Simulation summary

PBE0-D3(BJ) gives the gas-phase reaction Ti(NMe2)3(OSiMe3) → Ti(NMe2)3 + OSiMe3 a Ti-O bond distance to the departing ligand in the reactant complex of 1.826 Å, a total WMBO to the leaving ligand of 0.84, a reciprocal of the compliance constant of the bond that breaks of 327 N/m, a QTAIM charge of the leaving ligand in the reactant of -0.66 e and a vertical electronic dissociation energy (unrelaxed fragments) of 551 kJ/mol. LAK on r2SCAN geometries gives an O atom (bonded to 3 In; 3.05 Å from the defect) at interstitial H (charge -1; as H on metal; nearest metals In at 1.7 Å, Ga at 2.7 Å, Zn at 3.0 Å, Zn at 3.3 Å and Ga at 3.5 Å) in amorphous InGaZnO4 of low density (5.24 g/cm³) (remark: such values missed their lab check; a learned potential made the glass; usually not the lowest form at this charge) a C_Q(¹⁷O) of 3.96 MHz. CCSD(T) with measured sublimation enthalpies and rev-vdW-DF2's formation energy of the solid gives the process that consumes MoO2Br2(g) and 5 SiH2Cl2(g) to deposit MoSi2(s) and evolve SiBr2(g), 2 SiO(g) and 10 HCl(g) a 298 K reaction enthalpy of 7.87 eV. r2SCAN+rVV10 gives the reaction Si-O + H2O → Si-OH + H-O of one molecule with one Si-O bond in MgSiO3 in the amorphous state (at one 1.61 Å bond picked as typical, with the attacked Si bonded to 4 O, and the leaving O to 1 Si and 3 Mg at angles of 82°, 99° and 113° to the bond, before the molecule comes) (remark: a learned potential made the glass) a net Bader charge of the silicon atom under attack of 3.22 e and a Bader charge on the leaving O atom of -1.63 e. r2SCAN on r2SCAN+rVV10 geometries predicts that a Si atom (in H3NSi3; bonded to H and N, and to 3 Ru of the surface) of reacted trisilylamine (split into H6NSi3 (on Ru) and 3 × H (on Ru)) on clean Ru(0001) (coverage 0.99 per nm²) (remark: other products may be lower) has a Bader charge on Si in the ground state of 2.00 e, a q_Bader(Si) with the core hole (hole charge included) of 1.06 e and an adsorbate Bader electron gain in the core-hole state (overstates charge transfer) of 1.56. optB88-vdW//r2SCAN+rVV10 gives an inhibitor layer of hexanethiol (bound by HexSH + OH* → C6H13S* + H2O) on amorphous Al2O3 surface with an OH density of 7.2 nm⁻² (1.11 nm² cell) (remark: r2SCAN+rVV10 missed its lab check on layers' densities and losses; one patch of a glass that a learned potential made; the slab has a lower form) a saturation coverage, until sites run out or further molecules gain over 0.5 eV less than the first of 4.5 molecules per nm². RPBE predicts that F segregated at the fcc Ir Σ5 (310)[001] symmetric tilt GB (1.07 solute atoms per nm²) (remark: the same calculation in r2SCAN missed its lab check) has a minimum segregation energy over all sites, relative to the most stable bulk Ir site (negative if bound) of -1.65 eV. detailed balance with unit sticking on r2SCAN+rVV10//rev-vdW-DF2 gives CH3CH2CH3 on the Si-terminated (10-12) surface of NbSi2 (remark: the same calculation in rev-vdW-DF2 missed its lab check on binding energies) a log10(k_des/s⁻¹) at 200 °C of 12.2, a log10(k_des/s⁻¹) at 300 °C of 12.6 and a log10(k_des/s⁻¹) at 400 °C of 12.8. r2SCAN with HSE06 band edges + a polaron self-interaction correction predicts that a substitutional fluorine impurity at the oxygen site in fluorite CeO2 (remark: such peaks were too low in GaN; this method missed its lab check on levels) has a PL band maximum ħω_max for radiative capture of a VBM hole in charge state 0 of 2.67 eV. r2SCAN with semicore states predicts that a Zn atom (bonded to 4 O at 1.92 to 1.99 Å) in amorphous In-Zn oxide (In:Zn = 1:3) (defect-free, quenched sample 3) (remark: such values missed their lab check; a learned potential made the glass) has a ⁶⁷Zn quadrupolar coupling constant C_Q of -15.2 MHz. r2SCAN-D4/SMD//B3LYP-D4 predicts that the aqueous cleavage of the Si-O bond of Si(OH)3-OSO2OH (a cluster model of SiO2 in sulfuric acid) by water (helped by H3PO4) (3 further explicit waters, etchant at 1 mol/L, associative path) (remark: this method missed its lab check; the change with temperature is unreliable) has a log10 k (Eyring, per bond, k in s⁻¹, 80 °C, 1 M etchant) of 6.5 and a log10 k (Eyring, per bond, k in s⁻¹, 160 °C, 1 M etchant) of 7.6. r2SCAN predicts that N on O's site in amorphous In-Ga oxide (In:Ga = 1:5) (at an O site originally bonded to Ga at 1.87 Å, Ga at 1.94 Å, In at 2.16 Å, Fermi level at the conduction band minimum, against ½N2 and ½O2) (remark: a learned potential made the glass; not checked against measurements, and a related check on crystals missed; one site in one model; includes a lasting rearrangement of the glass) has an energy required to form the defect in charge state +1 of 5.71 eV.